We ran r2SCAN + T-matrix and Boltzmann transport on a Taᵢ center in 3C-carborundum [F4̄3m, no. 216] (charge state +3, free-carrier scattering neglected, defect concentration 1 × 10²⁰ cm⁻³) (remark: this method missed its lab check on dopants that give free carriers; the defect's scattering is probably a little low) and found that its average rate of phonon scattering by defects at 2 THz is 9.1 ns⁻¹, its average rate of phonon scattering by defects at 3 THz is 530 ns⁻¹, its average rate of phonon scattering by defects at 4 THz is 450 ns⁻¹, its average rate of phonon scattering by defects at 6 THz is 150 ns⁻¹, its average rate of phonon scattering by defects at 8 THz is 220 ns⁻¹ and its average rate of phonon scattering by defects at 12 THz is 190 ns⁻¹.